{"compound": "tetragonal Ni3Pt3RuMn", "space_group": "P4mm, tetragonal", "system": "(001) in-plane biaxial strain of +3%", "method": "r²SCAN", "density of states within about 0.2 eV of the Fermi energy [states/eV per atom]": 0.651, "spin polarization P close to the Fermi level [%]": -46.26, "maximum local spin moment [μB]": 3.965}
{"compound": "orthorhombic SnGeSe4", "space_group": "Cmmm, orthorhombic", "method": "GGA-PBEsol", "density of states within about 0.2 eV of the Fermi energy [states/eV per atom]": 0.491}
{"compound": "Nb2CAs MAX phase", "system": "(0001) in-plane biaxial strain of +1.5%", "method": "LDA (VWN)", "density of states within about 0.2 eV of the Fermi energy [states/eV per atom]": 0.336}
{"compound": "Co5Ge2Si3", "space_group": "P4/mmm", "method": "LDA", "density of states within about 0.2 eV of the Fermi energy [states/eV per atom]": 0.831, "spin polarization P close to the Fermi level [%]": -19.35, "maximum local spin moment [μB]": 0.463}
{"compound": "Zr2VWSe8", "system": "sheet, +3.6% biaxial strain in its plane", "method": "GGA-PBEsol", "remark": "not the ground state", "density of states within about 0.2 eV of the Fermi energy [states/eV per atom]": 0.648, "spin polarization P close to the Fermi level [%]": 38.03, "maximum local spin moment [μB]": 1.340, "E_strain [meV atom⁻¹]": 21.01, "mean normal membrane stress (tension positive) [N/m]": 2.371}
{"compound": "cubic Mo2TaNb", "space_group": "Fm-3m, cubic", "system": "(001) in-plane biaxial strain of -3%", "method": "optB86b-vdW", "density of states within about 0.2 eV of the Fermi energy [states/eV per atom]": 0.563}
{"compound": "rhombohedral Zr2CN", "space_group": "R-3m, rhombohedral", "system": "(0001) in-plane biaxial strain of +1%", "method": "r²SCAN", "density of states within about 0.2 eV of the Fermi energy [states/eV per atom]": 0.242, "average Fermi velocity [10⁵ m/s]": 8.449, "E_strain [meV atom⁻¹]": 3.951, "average in-plane normal stress (+ tensile, − compressive) [GPa]": 5.100}
{"compound": "WC", "space_group": "R3m", "system": "-3.6% biaxial strain in the (0001) plane", "method": "vdW-DF-C09", "density of states within about 0.2 eV of the Fermi energy [states/eV per atom]": 0.359, "average Fermi velocity [10⁵ m/s]": 4.539, "E_strain [meV atom⁻¹]": 64.08, "average in-plane normal stress (+ tensile, − compressive) [GPa]": -29.52}